DFT results

tetragonal HgCuAgSiSe4 (No. 82), (101) slab, terminated by a half-occupied layer of Hg, with Se beneath, from the bulk band edges by r²SCAN -> VBM depth below vacuum 5.07 eV
tetragonal InZn2Ca5 (No. 140), (102) slab, CaZn-terminated, with Ca beneath by r²SCAN -> E_vac − E_F 3.04 eV
Co2MnGe0.25Sn0.75 (No. 225), substitutionally disordered alloy by r²SCAN -> avg. NN spacing (Co–Ge) 2.48 Å, avg. NN spacing (Co–Sn) 2.57 Å
ZnSiAsP (Cc), Si on Zn's site, in the growth that favours it most by r2SCAN with HSE06 band edges -> ΔE_f(q = +2) with the Fermi energy at the VBM -0.47 eV, ΔE_f(q = +1) with the Fermi energy at the VBM 0.76 eV, ΔE_f(q = 0) with the Fermi energy at the VBM 2.34 eV, ΔE_f(q = -1) with the Fermi energy at the VBM 4.39 eV, ΔE_f(q = -2) with the Fermi energy at the VBM 6.40 eV
rhombohedral V4Pd3CaO12 (No. 148) by r2SCAN+U -> E_form -1.97 eV atom⁻¹
PdGeS3 (C2/m), S on Ge's site by r2SCAN+rVV10 with HSE06 band edges (remark: further charges may be stable) -> PL FWHM (300 K, electron capture, initial charge +1) 0.25 eV
CuBSe0.5S1.5 (No. 122), substitutionally disordered alloy by r²SCAN -> mixing enthalpy ΔH_mix 10.1 meV per atom, regular-solution coefficient of the mixing energy 0.108 eV per shared site, crystallographic density D_x 4.56 g/cc, departure of the cell volume from Vegard's law (positive if larger) 0.0 %
orthorhombic PdBa2S3 (No. 71), (011) slab, terminated by a half-occupied layer of S, with Ba beneath by r2SCAN+rVV10 -> E_vac − E_F 3.88 eV
monoclinic Bi2Ba5O10 (No. 9), (001) slab, terminated by a half-occupied layer of O, with Ba and 2 O beneath, from the bulk band edges by HSE06 -> VBM depth below vacuum 3.79 eV
Cs5Cd2Tl11 (Amm2), (010) surface, ending in 2 Cs over 2 Tl by r²SCAN -> γ_surf 0.23 J/m^2
tetragonal Ni4Ti3Sb4 (No. 121), (001) slab, terminated by 2 Ni, with Sb beneath by r²SCAN -> E_vac − E_F 4.00 eV
cubic ZnSe, N_Se by HSE06 (remark: shallow levels aren't counted) -> only stable charge state -1 e